Computed values

SrPd2Ge2 [No. 139], geometry optimized at the r²SCAN level
functional: LAK + Boltzmann transport with a constant mean free path
remark: not checked against measurements
transverse Lorentz-force magnetoresistance Δρ/ρ (mean over three axes, B × MFP = 100 T nm): 1.3 %
transverse Lorentz-force magnetoresistance Δρ/ρ (mean over three axes, B × MFP = 1000 T nm): 35 %
longitudinal orbital magnetoresistance Δρ/ρ at Bℓ = 100 T nm, averaged over three axes: 0.77 %
longitudinal orbital magnetoresistance Δρ/ρ at Bℓ = 1000 T nm, averaged over three axes: 17 %

amorphous indium gallium zinc oxide with an atomic ratio of In:Ga:Zn = 1:4:1, Ga atom (neighbours O at 1.79, 1.89, 1.95, 2.04 and 2.18 Å; nearest metal Ga at 2.96 Å; 2.4 Å from the defect) at interstitial H (charge +1; as a hydroxyl; nearest metals Ga at 2.4 Å, Ga at 2.5 Å, Ga at 2.6 Å, Ga at 2.6 Å and In at 2.7 Å)
functional: HSE06 ΔSCF on r²SCAN geometries
remark: not checked against measurements; a learned potential made the glass; without the cell's charged background, about 0.2 eV higher per unit of positive charge
ΔEB(Ga 2p) with respect to the pristine-film Ga average: 0.38 eV